compound, symmetry, system, functional, remark, result
cubic nickel, "Fm-3m, no. 225", "free-standing [110] NW (diameter 0.87 nm), 14 atoms per repeat, 300 K, current along the wire", RPBE on rescaled PBEsol geometries, not checked against measurements, ballistic conductance (Fermi level shifted by -0.2 eV) 12.6 G₀; ballistic conductance (Fermi level shifted by -0.1 eV) 11.6 G₀; ballistic conductance (Fermi level shifted by +0.1 eV) 12.8 G₀; ballistic conductance (Fermi level shifted by +0.2 eV) 11.2 G₀
cubic tantalum carbide, "Fm-3m, no. 225", "free-standing [100] NW (diameter 0.62 nm), 12 atoms per repeat, as Ta6C6, 300 K, current along the wire", PBEsol + non-self-consistent spin-orbit coupling on rescaled r²SCAN geometries, not checked against measurements, ballistic conductance 3.91 G₀; ballistic conductance per cross-sectional area 1.02 ×10¹⁵ S/m²; ratio to the bulk's ballistic conductance per area 1.08; ratio to the bulk's conductivity (at the same constant relaxation time) 0.633
hexagonal rhenium, "P63/mmc, no. 194", "free-standing [0001] NW (diameter 0.65 nm), 10 atoms per repeat, 300 K, current along the wire", PBEsol on rescaled r²SCAN geometries, not checked against measurements, ballistic conductance (Fermi level shifted by -0.2 eV) 7.49 G₀; ballistic conductance (Fermi level shifted by -0.1 eV) 6.61 G₀; ballistic conductance (Fermi level shifted by +0.1 eV) 6.00 G₀; ballistic conductance (Fermi level shifted by +0.2 eV) 6.05 G₀
tetragonal diplatinum silicide, "I4/mmm, no. 139", "free-standing [001] NW (diameter 0.77 nm), 18 atoms per repeat, as Pt12Si6, 300 K, current along the wire", PBEsol on rescaled r²SCAN geometries, "not checked against measurements; run without spin, though it may be magnetic", ballistic conductance (Fermi level shifted by -0.2 eV) 0.230 G₀; ballistic conductance (Fermi level shifted by -0.1 eV) 1.79 G₀; ballistic conductance (Fermi level shifted by +0.1 eV) 2.67 G₀; ballistic conductance (Fermi level shifted by +0.2 eV) 1.54 G₀